According to DFT (r2SCAN), the orthorhombic ZrTaN3 (1 0 0) surface in Pnma (11.4 Å slab) has a theoretical VBM–CBM gap of 0.6 eV.